{"compound": "HfZr2TiS6O2", "space_group": "C2, #5", "method": "DFT-PBEsol", "mean distance from O to its 3 nearest neighbours [Å]": 2.317, "mean distance from S to its 3 nearest neighbours [Å]": 2.500}
{"compound": "(100) PtNiGe2 surface", "space_group": "Pmn21, #31", "system": "d_slab = 3.6 Å", "method": "DFT-PBEsol", "mean distance to the nearest neighbour [Å]": 2.458, "distance between the film's outermost nuclei [Å]": 2.783, "shortest distance between two atoms [Å]": 2.458}